Computed values

We ran r²SCAN on a Ga atom (bonded to 4 O; 3.74 Å from the defect) at interstitial H (charge -1; as a hydroxyl; nearest metals Zn at 2.6 Å, In at 2.8 Å, In at 2.8 Å, Zn at 2.9 Å and Zn at 3.1 Å) in amorphous InGaZnO4 of low density (4.75 g/cm³) (remark: such values missed their lab check; a learned potential made the glass; it may ionize in a larger cell; metals trap two of the electrons, and in HSE06 such forms are almost never as stable as charge +1) and found that its ⁷¹Ga QCC (C_Q) is -17.8 MHz and its asymmetry ηQ of the quadrupole coupling tensor is 0.71. When a Ga atom (bonded to 5 O; 3.93 Å from the defect) at an O vacancy holding one H (charge -1; as H on metal; the missing O was bonded to 3 Ga; nearest metals Ga at 1.7 Å, Ga at 1.8 Å, Ga at 2.5 Å, Ga at 3.0 Å and Ga at 3.7 Å) in Ga₂O₃ in the amorphous state is calculated with HSE06 on r2SCAN geometries (remark: such values missed their lab check; a learned potential made the glass; metals trap two of the electrons, and in HSE06 such forms are almost never as stable as charge +1), the ⁷¹Ga QCC (C_Q) is 12.5 MHz. When a Ga atom (neighbours O at 1.85, 1.86, 1.88 and 2.28 Å; H at 1.66 Å; nearest metal Ga at 2.87 Å; 1.66 Å from the defect) at an O vacancy holding two H (charge 0; as two H on metals; the missing O was bonded to 1 In, 2 Ga and 1 Zn; nearest metals Zn at 1.9 Å, Ga at 2.0 Å, In at 2.2 Å, Ga at 3.0 Å and Ga at 3.2 Å) in a-In–Ga–Zn–O with cation ratio In:Ga:Zn = 1:2:1 is calculated with HSE06 on r2SCAN geometries (remark: such values missed their lab check; a learned potential made the glass; includes a lasting rearrangement of the glass), the ⁷¹Ga QCC (C_Q) is 9.1 MHz and the asymmetry ηQ of the quadrupole coupling tensor is 0.56. When a Ga atom (bonded to 4 O; 3.90 Å from the defect) at an O vacancy holding one H (charge -1; as H on metal; the missing O was bonded to 1 In, 1 Ga and 1 Zn; nearest metals Zn at 1.9 Å, In at 2.2 Å, Ga at 2.4 Å, Ga at 3.0 Å and Ga at 3.4 Å) in a-In–Ga–Zn–O with cation ratio In:Ga:Zn = 2:1:1 is calculated with LAK on r2SCAN geometries (remark: such values missed their lab check; a learned potential made the glass; metals trap two of the electrons, and in HSE06 such forms are almost never as stable as charge +1; includes a lasting rearrangement of the glass), the ⁷¹Ga QCC (C_Q) is 22.2 MHz. When a Ga atom (bonded to 5 O; 3.24 Å from the defect) at interstitial H (charge -1; as H on metal; nearest metals Ga at 1.6 Å, Ga at 2.6 Å, Ga at 3.1 Å, Ga at 3.2 Å and Ga at 3.3 Å) in amorphous ternary oxide containing indium and gallium in a mole ratio of 1 to 5 is calculated with LAK on r2SCAN geometries (remark: such values missed their lab check; a learned potential made the glass; usually not the lowest form at this charge), the ⁷¹Ga QCC (C_Q) is 24.9 MHz.